Crystal, Symmetry, System, Method, Remark, Result, experiment
GaAl2, -, "(001)-oriented slab, slab thickness ca. 9 Å, Miller indices {111} in the underlying cubic lattice, Sn substitution at the outermost Al positions", WC, -, work function 4.1 eV, -
Al3SbAs2, P3m1, "neutral As vacancy (site 1 of 2), 24-atom cell", GGA-PBEsol, -, mean outward shift of the defect site's first shell of neighbours -0.373 Å; largest shift of a host atom 1.065 Å, -
SrF2, Pnma, "(001) surface, 11.1 Å film", GGA-PBEsol, -, surface energy 0.5 J/m2, "SrF2 (fluorite, Fm-3m): surface energy 0.356 J/m² (controlled cleavage)"
ordered In0.5Ga0.5Se, P3m1, "two-dimensional crystal, 3L", PET-MAD-S 1.6+D3(BJ) (machine-learned potential), -, cleavage energy 0.3 J/m2, -
ordered Si0.5Sn0.5, R-3m, -, PET-OMat-S (machine-learned potential), -, volume 28 Å³/atom, -
CaGeSi(11-20), R3m, t_film = 3.9 Å, PBE+D3(BJ), doubtful, ionization energy 3.1 eV, -
calcium hydride chloride (CaHCl), P63/mmc, "(11-20) surface, t_film = 3.8 Å", GGA-PBE, -, surface energy 0.3 J/m2, -
low quartz (silicon dioxide), -, "(0001) surface, t_film = 9.1 Å", MACE-MPA-0 (machine-learned potential), -, surface energy 2.2 J/m2, "SiO2 (quartz, P3121): mean surface energy 0.78 J/m² (powder)"
NiGe, -, "(100) film, about 8 Å thick, with Al for the outermost Ge", PBE+SOC, doubtful, density of states within about 0.2 eV of the Fermi level 0.542 states/eV per atom, -
BaZrTe6, Amm2, "two-dimensional crystal, thickness 1 layer", PBE+D3(BJ), -, energy of formation -0.6 eV/atom, -
HfSnS4, C2/m, "two-dimensional crystal, 2L", PBE+D3(BJ), -, electron affinity 6.2 eV, -
LiNaAg2O2, C2/c, "neutral antisite sodium on the lithium sublattice (NaLi), 24-atom host supercell", GGA-PBE, -, mean outward shift of the defect site's first shell of neighbours 0.207 Å; largest shift of a host atom 0.423 Å, -